DFT results

TaTe2 (tantalum ditelluride), 2D form
functional: GGA-PBE
E_vac − EF: 4.42 eV

TiSeTe, sheet
functional: GGA-PBE
remark: doubtful
E_vac − EF: 5.02 eV

FeS (iron(II) sulfide), 2D form, lattice parameters set to FeSe values
functional: HSE06
remark: doubtful: this k-mesh is coarse for a metal
E_vac − EF: 4.92 eV

VS2 (vanadium disulfide), 2D form
functional: LDA
E_vac − EF: 5.69 eV

LaZrBr2 (lanthanum zirconium bromide), 2D form, biaxially strained in plane by +3.6%
functional: GGA-PBE
remark: doubtful
E_vac − EF: 4.27 eV

Fe2STe, sheet, +4.8% uniaxial strain in its plane, at right angles to a shortest lattice vector, other dimensions held
functional: WC
remark: doubtful
E_vac − EF: 4.35 eV

PdTa2S5Se, 2D form, uniaxial strain εxx = +1%, x ∥ shortest lattice vector
functional: PW91
remark: doubtful
E_vac − EF: 5.56 eV

GaSbTe3, 2D form
functional: GGA-PBEsol
E_vac − EF: 4.95 eV

WS2 (tungsten disulfide), 2D form, uniaxial ΔL/L0 = -0.75% along the in-plane direction orthogonal to a shortest lattice vector
functional: GGA-PBE
E_vac − EF: 5.62 eV

TaMoTe4 (tantalum molybdenum telluride), 2D form
functional: GGA-PBEsol
E_vac − EF: 4.97 eV

HfVS4, sheet
functional: GGA-PBEsol
E_vac − EF: 5.80 eV

ReSSe, 2D form
functional: GGA-PBEsol
remark: doubtful
E_vac − EF: 4.27 eV

NbW3S8, sheet, -2.4% uniaxial strain along a shortest lattice vector
functional: r²SCAN
E_vac − EF: 5.85 eV

Ta2NiS5, sheet
functional: GGA-PBEsol
E_vac − EF: 5.51 eV

VNbSe4 (vanadium niobium selenide), 2D form, lattice parameters set to VNbS4 values
functional: GGA-PBE
E_vac − EF: 5.39 eV

TaWTe4 (tantalum tungsten telluride), 2D form
functional: GGA-PBEsol
E_vac − EF: 4.92 eV

NaGaSSe, 2D form, lattice parameters set to InGaSSe values
functional: PBE+SOC
remark: doubtful
E_vac − EF: 7.34 eV

RuOCl2, 2D form
functional: MS2
E_vac − EF: 6.06 eV

CoMoS2Se2, 2D form, uniaxial ΔL/L0 = -1.5% along the in-plane direction orthogonal to a shortest lattice vector
functional: GGA-PBEsol
E_vac − EF: 4.95 eV

TiPtSTe3, 2D form
functional: r2SCAN+rVV10
remark: doubtful
E_vac − EF: 4.45 eV

CuI2 (copper(II) iodide), 2D form
functional: r²SCAN
E_vac − EF: 5.97 eV

Ta2Nb2Se3STe4, sheet
functional: GGA-PBEsol
remark: doubtful
E_vac − EF: 5.16 eV

GeSb2Se4, 2D form, uniaxially strained in-plane by +2%, normal to a shortest lattice vector, remaining dimensions unchanged
functional: RPBE
remark: doubtful
E_vac − EF: 4.77 eV

GeBiGaTe4, 2D form
functional: GGA-PBEsol
remark: doubtful
E_vac − EF: 4.44 eV